{"compound": "K2Zn2Be2Si3O11", "space_group": "Imma", "method": "DFT (r2SCAN)", "bulk modulus K [GPa]": 109}